Within r2SCAN+rVV10, neutral Hf on the Pt site (Hf(Pt)) in trigonal HfPtS2Se2 in No. 164 (24-atom supercell) is found to have a mean radial displacement of the defect's first coordination shell (positive outward) of 0.152 Å and a largest displacement magnitude among host-lattice atoms of 0.273 Å.

A neutral vacancy on the Nb sublattice (V(Nb)) (site 2 of 4) in trigonal Nb2CN in No. 156 (32-atom supercell) was studied in DFT (r2SCAN), where its mean radial displacement of the defect's first coordination shell (positive outward) equals 0.047 Å and its largest displacement magnitude among host-lattice atoms equals 0.175 Å.

Neutral Zr on the Ru site (Zr(Ru)) in cubic ZrRuIrAl in No. 216 (32-atom supercell) was studied in DFT (r2SCAN), where its mean radial displacement of the defect's first coordination shell (positive outward) equals 0.080 Å and its largest displacement magnitude among host-lattice atoms equals 0.096 Å.

A neutral Cu-on-Al antisite in Nb2Cu3Al in P63/mmc (36-atom cell) was studied in DFT (r2SCAN), where its mean radial displacement of the defect's first coordination shell (positive outward) equals -0.017 Å and its largest displacement magnitude among host-lattice atoms equals 0.023 Å.

Within DFT (r2SCAN), a neutral vacancy on the Ga sublattice (V(Ga)) in hexagonal BaGa in No. 194 (24-atom supercell) is found to have a mean radial displacement of the defect's first coordination shell (positive outward) of 0.072 Å and a largest displacement magnitude among host-lattice atoms of 1.157 Å.

Within DFT (r2SCAN), a neutral vacancy on the Ca sublattice (V(Ca)) in monoclinic Ca2Nb3O8 in No. 12 (26-atom supercell) is found to have a mean radial displacement of the defect's first coordination shell (positive outward) of 0.180 Å and a largest displacement magnitude among host-lattice atoms of 0.528 Å.

A neutral Zr-on-Sc antisite (3-fold site) in Sc8ZrN6 in R-3 (30-atom cell) was studied in DFT (r2SCAN), where its mean radial displacement of the defect's first coordination shell (positive outward) equals 0.018 Å and its largest displacement magnitude among host-lattice atoms equals 0.032 Å.

A neutral vacancy on the N sublattice (V(N)) in rhombohedral Ba6AgN in No. 148 (32-atom supercell) was studied in DFT (PBEsol), where its mean radial displacement of the defect's first coordination shell (positive outward) equals 0.297 Å and its largest displacement magnitude among host-lattice atoms equals 0.307 Å.

Within DFT (r2SCAN), a neutral vacancy on the Ba sublattice (V(Ba)) in rhombohedral Ba2Pt6BSb in No. 166 (30-atom supercell) is found to have a mean radial displacement of the defect's first coordination shell (positive outward) of -0.034 Å and a largest displacement magnitude among host-lattice atoms of 0.403 Å.

A neutral vacancy on the Sn sublattice (V(Sn)) in trigonal SnTe (tin monotelluride) in No. 164 (36-atom supercell) was studied in DFT (r2SCAN), where its mean radial displacement of the defect's first coordination shell (positive outward) equals 0.090 Å and its largest displacement magnitude among host-lattice atoms equals 0.356 Å.

Within DFT (r2SCAN), a neutral vacancy on the Cu sublattice (V(Cu)) (next to 2 Ag, 5 Al and 5 Cu) in monoclinic AgCu2Al5 in No. 8 (24-atom supercell) is found to have a mean radial displacement of the defect's first coordination shell (positive outward) of -0.019 Å and a largest displacement magnitude among host-lattice atoms of 0.111 Å.

A neutral Y vacancy (12-fold site) in Y4O in Pm-3m (35-atom cell) was studied in DFT (r2SCAN), where its mean radial displacement of the defect's first coordination shell (positive outward) equals -0.017 Å and its largest displacement magnitude among host-lattice atoms equals 0.212 Å.

Within DFT (r2SCAN), a neutral vacancy on the B sublattice (V(B)) in monoclinic SrYBS4 in No. 11 (28-atom supercell) is found to have a mean radial displacement of the defect's first coordination shell (positive outward) of -0.031 Å and a largest displacement magnitude among host-lattice atoms of 0.466 Å.

Neutral W on the Al site (W(Al)) (site 3 of 3) in orthorhombic WRu6Al5 in No. 65 (36-atom supercell) was studied in DFT (r2SCAN), where its mean radial displacement of the defect's first coordination shell (positive outward) equals 0.001 Å and its largest displacement magnitude among host-lattice atoms equals 0.038 Å.

Within DFT (r2SCAN), a neutral Ge-on-Ni antisite (11-fold site) in HfNi3Ge2 in P63/mmc (36-atom cell) is found to have a mean radial displacement of the defect's first coordination shell (positive outward) of 0.030 Å and a largest displacement magnitude among host-lattice atoms of 0.273 Å.

Within DFT (r2SCAN), a neutral vacancy on the W sublattice (V(W)) (site 2 of 2) in orthorhombic ordered Ta0.5Nb0.5WCo6 in No. 25 (32-atom supercell) is found to have a mean radial displacement of the defect's first coordination shell (positive outward) of -0.050 Å and a largest displacement magnitude among host-lattice atoms of 0.104 Å.